Calculated properties

Crystal; Case; Method; Remark; Log10 of the rate of crossing the barrier in s⁻¹ (from the gas at 1 Torr, per free site, 100 °C); Log10 of the rate of crossing the barrier in s⁻¹ (from the gas at 1 Torr, per free site, 200 °C); Log10 of the rate of crossing the barrier in s⁻¹ (from the gas at 1 Torr, per free site, 300 °C); Log10 of the rate of crossing the barrier in s⁻¹ (from the gas at 1 Torr, per free site, 400 °C); Log10 of the rate constant of crossing the barrier in s⁻¹ (from the adsorbed state, 100 °C); Log10 of the rate constant of crossing the barrier in s⁻¹ (from the adsorbed state, 200 °C)
Si(111), with one H on each top Si atom; reaction Si-H* + AlMe3 → Si-AlMe2* + CH4 (ligand exchange on a hydrogen-ended surface), 1.15 nm² cell; transition-state theory on HSE06-D3(BJ)//r2SCAN+rVV10 with a ωB97M-V cluster correction; not checked against measurements; -12.1; -9.5; -7.8; -6.6; -6.4; -2.6